| Formula | System | Theory | Remark | Result |
|---|---|---|---|---|
| loss of one H atom from adsorbed SiH2OH to the Mo(110) surface, leaving SiHOH* and H* | - | r2SCAN+rVV10//rev-vdW-DF2 | the same calculation in rev-vdW-DF2 missed its lab check | activation barrier from the adsorbed reactant 0.09 eV |
| splitting of Ir(CH2CHCH2)2(CH2CHCH)* into co-products Ir(CH2CHCH2)2* and CH2CHCH* on the (111) face of iridium | - | optB88-vdW//rev-vdW-DF2 | the same calculation in rev-vdW-DF2 missed its lab check | activation barrier from the adsorbed reactant 0.31 eV |
| transfer of a 1,3-cyclohexadiene ligand from adsorbed RuO(chd) to the Ru(10-11) surface to leave adsorbed RuO | chd: 1,3-cyclohexadiene | rev-vdW-DF2 | this method missed its lab check; the path may rise further; only an estimate, as no saddle converged | activation barrier from the adsorbed reactant 1.04 eV |
| the reaction Rh(acac)(cod)* → Rh(CH3C(O)CHC(CH2)O)(cod)* + H* on Rh(111) precovered with 3.8 NH per nm² | 1.57 nm² cell, acac: acetylacetonate, cod: 1,5-cyclooctadiene | optB88-vdW//rev-vdW-DF2 | the same calculation in rev-vdW-DF2 missed its lab check on clean surfaces' barriers; the barrier may be too high, as the path starts above the reactants' lowest state | activation barrier from the adsorbed reactant 0.85 eV; energy of the transition state less that on the clean surface, both relative to the gas 1.02 eV |